DFT results

Crystal  Symmetry  Functional  Magnetic moment per atom [μB per atom]
Sr6PtN  C2/m  r²SCAN+rVV10  0.07
Cu3WO6  Pa-3  r2SCAN meta-GGA  0.00
C14H9F3N3  P-1  r²SCAN+rVV10  0.00
BaMo(PO4)2  P-1  r²SCAN+U  0.00